ZnTe(110)–AuAl2 interface | r2SCAN | interface energy: 0.83 J/m²
Ga2AsP(001)–Au3Zn interface | r2SCAN | interface energy: 0.62 J/m²
NbP(103)/YOF(0001) | r2SCAN+rVV10 with HSE06 band edges (remark: this method failed a lab check: a barrier's change between two metals on one substrate) | electron barrier: 2.87 eV | hole barrier: 3.79 eV
GaS monolayer/Y(0001) interface | r2SCAN+rVV10 with HSE06 band edges (remark: the sheet didn't stay whole; this method failed a lab check: a barrier's change between two contacts, against spectra) | electron barrier: 1.814 eV | hole barrier: 1.461 eV